Simulation summary

Q: What does r2SCAN meta-GGA give for CaTaO2N [Pmc21]?
A: The bulk/shear modulus ratio is 1.60, the longitudinal speed of sound is 6.55 km/s, the speed of sound (transverse waves) is 3.83 km/s, the vm is 4.25 km/s, the ΘD is 548 K and the minimum lattice thermal conductivity κ_min is 1.5 W m⁻¹ K⁻¹.

Task: estimate the r2SCAN meta-GGA result for NbFe4Cu [F-43m] (remark: metallic, and in good metals electrons carry most of the heat).
Answer: bulk/shear modulus ratio 1.42, longitudinal speed of sound 5.29 km/s, speed of sound (transverse waves) 3.19 km/s, vm 3.53 km/s, ΘD 450 K and minimum lattice thermal conductivity κ_min 1.2 W m⁻¹ K⁻¹

Task: estimate the r²SCAN+U result for Cr4NiO8Zn [Cm].
Answer: bulk/shear modulus ratio 3.50, longitudinal speed of sound 7.19 km/s, speed of sound (transverse waves) 3.27 km/s, vm 3.68 km/s, ΘD 504 K and minimum lattice thermal conductivity κ_min 1.6 W m⁻¹ K⁻¹

Q: What does r2SCAN meta-GGA give for Ba2MgPd4Ga3 [P-4m2] (remark: metallic, and in good metals electrons carry most of the heat)?
A: The bulk/shear modulus ratio is 3.54, the longitudinal speed of sound is 3.67 km/s, the speed of sound (transverse waves) is 1.66 km/s, the vm is 1.87 km/s, the ΘD is 200 K and the minimum lattice thermal conductivity κ_min is 0.50 W m⁻¹ K⁻¹.

Q: What does r2SCAN meta-GGA give for Ru2Sc3Y2 [C2/m] (remark: metallic, and in good metals electrons carry most of the heat)?
A: The bulk/shear modulus ratio is 2.75, the longitudinal speed of sound is 4.52 km/s, the speed of sound (transverse waves) is 2.24 km/s, the vm is 2.51 km/s, the ΘD is 264 K and the minimum lattice thermal conductivity κ_min is 0.63 W m⁻¹ K⁻¹.

Q: What does r2SCAN meta-GGA give for CuHf3Zn2 [P4/mmm] (remark: metallic, and in good metals electrons carry most of the heat)?
A: The bulk/shear modulus ratio is 2.71, the longitudinal speed of sound is 4.03 km/s, the speed of sound (transverse waves) is 2.00 km/s, the vm is 2.25 km/s, the ΘD is 259 K and the minimum lattice thermal conductivity κ_min is 0.67 W m⁻¹ K⁻¹.

Task: estimate the r²SCAN+U result for Sr4LaTi5O15 [C2/m] (remark: metallic, and in good metals electrons carry most of the heat).
Answer: bulk/shear modulus ratio 1.66, longitudinal speed of sound 8.00 km/s, speed of sound (transverse waves) 4.62 km/s, vm 5.13 km/s, ΘD 667 K and minimum lattice thermal conductivity κ_min 1.8 W m⁻¹ K⁻¹

Task: estimate the r2SCAN meta-GGA result for AlMg4Rh2Si [P-6m2] (remark: metallic, and in good metals electrons carry most of the heat).
Answer: bulk/shear modulus ratio 1.77, longitudinal speed of sound 6.12 km/s, speed of sound (transverse waves) 3.47 km/s, vm 3.86 km/s, ΘD 446 K and minimum lattice thermal conductivity κ_min 1.1 W m⁻¹ K⁻¹

Task: estimate the r²SCAN+rVV10 result for C24H22Cu2I2N4 [P-1].
Answer: bulk/shear modulus ratio 1.78, longitudinal speed of sound 3.35 km/s, speed of sound (transverse waves) 1.90 km/s, vm 2.11 km/s, ΘD 289 K and minimum lattice thermal conductivity κ_min 0.84 W m⁻¹ K⁻¹

Task: estimate the r2SCAN meta-GGA result for InRh4SnZn2 [P4/mmm] (remark: metallic, and in good metals electrons carry most of the heat).
Answer: bulk/shear modulus ratio 2.31, longitudinal speed of sound 5.22 km/s, speed of sound (transverse waves) 2.73 km/s, vm 3.06 km/s, ΘD 370 K and minimum lattice thermal conductivity κ_min 0.98 W m⁻¹ K⁻¹

Task: estimate the r2SCAN meta-GGA result for HoLiSe2 [R-3m].
Answer: bulk/shear modulus ratio 1.62, longitudinal speed of sound 3.71 km/s, speed of sound (transverse waves) 2.16 km/s, vm 2.40 km/s, ΘD 252 K and minimum lattice thermal conductivity κ_min 0.56 W m⁻¹ K⁻¹

Q: What does r2SCAN meta-GGA give for NbPdPt [Cmcm] (remark: metallic, and in good metals electrons carry most of the heat)?
A: The bulk/shear modulus ratio is 2.47, the longitudinal speed of sound is 5.11 km/s, the speed of sound (transverse waves) is 2.62 km/s, the vm is 2.94 km/s, the ΘD is 349 K and the minimum lattice thermal conductivity κ_min is 0.92 W m⁻¹ K⁻¹.